Calculated properties

r²SCAN+rVV10 run on β-ZrF4(100) surface, top Zr atom (originally bonded to 6 F) carrying 1 acac (the surface has 1 F fewer), lateral cell area of 1.54 nm² finished: q_Bader(Zr) = 2.85 e, total ligand charge from Bader analysis = -0.49 e, outward movement of the Zr atom = 0.03 Å, shortest Zr–surface bond length = 2.07 Å, number of bonds anchoring the zirconium atom to the surface that remain = 5
r2SCAN run on 3C-SiC in No. 216, Zr_C center finished: Bader charge of the Zr atom in charge state +4 = 1.48 e, Bader charge of the Zr atom in charge state +3 = 1.41 e, Bader charge of the Zr atom in charge state +2 = 1.29 e, Bader charge of the Zr atom in charge state +1 = 1.12 e, Bader charge of the Zr atom in charge state 0 = 0.94 e
r²SCAN+rVV10 run on β-ZrF4(100) plus one ZrF4 formula unit, added Zr atom (originally bonded to 6 F) carrying 1 NMe2 (the surface has 1 F fewer), lateral cell area of 1.54 nm² finished: q_Bader(Zr) = 2.69 e, total ligand charge from Bader analysis = -0.39 e, outward movement of the Zr atom = 0.04 Å, shortest Zr–surface bond length = 2.10 Å, number of bonds anchoring the zirconium atom to the surface that remain = 4
r2SCAN run on wurtzite GaN in P63mc, Zr on Ga's site finished: Bader charge of the Zr atom in charge state +1 = 2.32 e
r²SCAN+rVV10 run on bare (-111) surface of monoclinic ZrO2, top Zr atom (originally bonded to 6 O) carrying 2 CF3COO (the surface has 2 H on its O atoms), lateral cell area of 1.33 nm² (remark: a state may be metastable) finished: q_Bader(Zr) = 2.71 e, total ligand charge from Bader analysis = -1.59 e, outward movement of the Zr atom = -0.02 Å, shortest Zr–surface bond length = 2.06 Å, number of bonds anchoring the zirconium atom to the surface that remain = 5
r2SCAN run on cubic AlP, Zr_Al center finished: Bader charge of the Zr atom in charge state +1 = 1.89 e
r2SCAN run on quartz-type GeO2, Zr_Ge center finished: Bader charge of the Zr atom in charge state +2 = 2.66 e, Bader charge of the Zr atom in charge state 0 = 2.64 e
r2SCAN run on tetragonal rutile SnO2, Zr_Sn center finished: Bader charge of the Zr atom in charge state 0 = 2.74 e
r2SCAN run on zinc-blende GaP in F-43m, Zr on Ga's site finished: Bader charge of the Zr atom in charge state +1 = 1.87 e, Bader charge of the Zr atom in charge state 0 = 1.67 e, Bader charge of the Zr atom in charge state -1 = 1.49 e
r2SCAN run on zinc-blende GeSi in No. 216, Zr_Si center finished: Bader charge of the Zr atom in charge state 0 = 1.47 e
r2SCAN run on wurtzite ZnO in P63mc, Zr on Zn's site finished: Bader charge of the Zr atom in charge state +2 = 2.54 e
r2SCAN run on baddeleyite-type HfO2, Zr_Hf center (remark: this charge state isn't settled) finished: Bader charge of the Zr atom in charge state +2 = 2.67 e
r2SCAN run on LiNbO3-type TaLiO3, Zr_Ta center finished: Bader charge of the Zr atom in charge state +3 = 2.65 e, Bader charge of the Zr atom in charge state -1 = 2.69 e
r²SCAN+rVV10 run on F-covered monoclinic ZrO2(-111), 18.0 F atoms/nm², top Zr atom (originally bonded to already come out onto the surface, 6.4 Å from its site, and has 6 F) carrying 1 THF, surface: rebuilt, cell area: 1.33 nm² (remark: includes a rearrangement of the surface; the surface has many rebuilt forms, and lower ones may exist; the surface is metastable, as it has a lower form) finished: q_Bader(Zr) = 2.83 e, total ligand charge from Bader analysis = 0.15 e, outward movement of the Zr atom = -0.39 Å, shortest Zr–surface bond length = 2.08 Å, number of bonds anchoring the zirconium atom to the surface that remain = 3